First-principles data

crystal & system & method & remark & ¹⁷O QCC (C_Q) [MHz] & EFG asymmetry parameter η \\
\hline
low-density a-InGaZnO$_{4}$ (ρ = 5.53 g/cm³) & O atom (bonded to 1 In, 1 Ga and 2 Zn; 2.94 Å from the defect) at interstitial H (charge +1; as a hydroxyl; nearest metals Zn at 2.5 Å, Zn at 2.5 Å, In at 2.8 Å, Zn at 3.4 Å and In at 3.5 Å) & r2SCAN & such values missed their lab check; a learned potential made the glass & -2.53 & 0.42 \\